DFT results

formula, space group, functional, result
VO2F, P212121, r2SCAN shifted to the HSE06 gap, refractive index at 589 nm (along a) 2.09; refractive index at 589 nm (along b) 2.29; refractive index at 589 nm (along c) 2.30
C18H30N4O8S2, "P-1, triclinic", r2SCAN+rVV10 shifted to the HSE06 gap, refractive index at 589 nm (at 39° from b) 1.56; refractive index at 589 nm (at 44° from a) 1.72; refractive index at 589 nm (at 34° from c) 1.84
Rb2ZnTe2, "Ibam, orthorhombic", r2SCAN+rVV10 shifted to the HSE06 gap, refractive index at 589 nm (along a) 2.28; refractive index at 589 nm (along b) 2.31; refractive index at 589 nm (along c) 2.42
FrCuCl2, "Cmcm, orthorhombic", r2SCAN+rVV10 shifted to the HSE06 gap, refractive index at 589 nm (along a) 1.92; refractive index at 589 nm (along b) 1.88; refractive index at 589 nm (along c) 1.83